We ran evGW@r²SCAN on LiCuIn2Te2Se2 (space group Fmm2) and found that its calculated band gap is 0.85 eV.